DFT results

When SiH3Cl adsorbed on Si-terminated NiSi2(111) precovered with 3.3 (EtCp) per nm² (supercell area of 1.54 nm²) is calculated with rev-vdW-DF2 (remark: the layer has a lower arrangement that the search missed; the search may have missed a lower arrangement of the layer), the longest Si–H bond in the adsorbed species is 1.49 Å and the silicon–chlorine bond length in the adsorbate is 2.08 Å. When the gas-phase dissociative ionization e⁻ + GaMe(NH3) → Ga(NH3) + CH3⁺ + 2 e⁻ is calculated with PBE0-D3(BJ)//ωB97X-D3(BJ) (remark: not checked against measurements), the E_th (thermochemical, 0 K) is 12.53 eV. We ran r2SCAN+rVV10//rev-vdW-DF2 on the (110) surface of Ni2Si in Pnma (outer planes as cut: Ni/Ni/Si/Si at depths of 0.0/0.4/0.5/0.7 Å, axes: 5.0 × 3.7 × 7.0 Å) (remark: not checked against measurements) and found that its surface energy γ is 2.53 J m⁻². We ran scalar-relativistic r2SCAN on an isolated pair of neutral Al and Ir atoms (lowest electronic state found, head-on collision, by centre-of-mass energy) (remark: not checked against measurements) and found that its minimum interatomic separation R_min in a collision at 300 eV is 0.792 Å, its minimum interatomic separation R_min in a collision at 1000 eV is 0.560 Å and its minimum interatomic separation R_min in a collision at 3000 eV is 0.3904 Å. When the reaction CH3C(O)CHCHCHC* + O* → CH2C(O)CHCHCHC* + OH* on Rh(211) is calculated with r2SCAN+rVV10//rev-vdW-DF2 (remark: the same calculation in rev-vdW-DF2 missed its lab check; the barrier may be too low, as DFT didn't follow the whole path; the slab's lower magnetic state isn't used), the transition-state energy relative to the separately adsorbed reactants is 1.30 eV. We ran r2SCAN+rVV10 on the reaction N-H* + Hf(MeCp)2Me2 → N-Hf(MeCp)2Me* + CH4 (Hf(MeCp)2Me2 = dimethylbis(methylcyclopentadienyl)hafnium) on amorphous Si3N4 with 4.3 NH2 and 4.3 NH per nm² (2.33 nm² cell) (remark: one patch of a glass that a learned potential made; the slab has a lower form) and found that its H–C separation at the saddle point for the bond that forms is 1.35 Å, its Hf–N separation at the saddle point for the bond that forms is 2.34 Å, its d_TS(N–H) of the bond cleaved in the reaction is 1.32 Å, its d_TS(Hf–C) of the bond cleaved in the reaction is 2.58 Å, its minimum possible magnitude of the transition state's imaginary frequency is 1143 cm-1 and its zero-point correction to the activation energy measured from the separated reactants is 0.02 eV. When P_i in zinc blende GaP (charge -1, atom: Ga with 4 P at 2.25 to 2.38 Å, 2.2 Å from the defect) is calculated with HSE06 ΔSCF on r2SCAN geometries (remark: such values missed their lab check, which had only other elements), the Ga 2p binding energy shift with respect to the pristine bulk is -0.66 eV. When Ni_Si in GeSi3 in P-4m2, #115 (at the 1c lattice site of an ordered alloy, surrounded by 4 silicon atoms averaging 2.36 Å from the site) is calculated with HSE06, the d_NN(Ni–Si) at q = 0 is 2.21 Å, the magnitude of the Ni displacement from its lattice site for defect charge 0 is 0.23 Å, the d_NN(Ni–Si) at q = -1 is 2.21 Å and the magnitude of the Ni displacement from its lattice site for defect charge -1 is 0.19 Å. We ran ωB97M-V/SMD//B3LYP-D4 with 12 explicit outer waters plus a DLPNO-CCSD(T) correction found without them on the dissociation of aqueous [HfCl3(OH)(H2O)2] into H⁺ and [HfCl3(OH)2(H2O)]⁻ (remark: the same calculation in ωB97M-V/SMD missed its lab check; the method's mean absolute error on like measurements is 1.9 log units) and found that its negative base-10 logarithm of the acid dissociation constant at 25 °C is 3.8. We ran PBE0-D3(BJ) on the gas-phase reaction WCl3(OiPr)3 → WCl2(OiPr)3 + Cl and found that its W-Cl bond length to the leaving ligand in the reactant is 2.390 Å, its total Wiberg-Mayer bond order to the leaving ligand is 0.66, its relaxed force constant of the cleaved bond, before cleavage is 145 N/m, its Q_Bader(L), L = leaving ligand, reactant geometry is -0.59 e and its vertical electronic dissociation energy (unrelaxed fragments) is 397 kJ mol⁻¹. When the bond-breaking step that turns adsorbed CH3OH into adsorbed CH2OH plus hydrogen adatom on Al/Rh-terminated RhAl(110) is calculated with rev-vdW-DF2 (remark: this method missed its lab check), the intrinsic activation energy of the surface step, from the adsorbed reactant is 0.89 eV and the E_TS − E(gas-phase reactant) is 0.19 eV. We ran harmonic transition-state theory on optB88-vdW//rev-vdW-DF2 on the reaction CCHCHCHC* → CHCHCHC* + C* on Al/Sc-terminated Al3Sc(111) (remark: the same calculation in rev-vdW-DF2 missed its lab check on barriers; an adsorbed atom has sunk below the surface) and found that its base-10 logarithm of the per-site reverse rate constant in s⁻¹ at 300 °C and unit coverages is -1.3.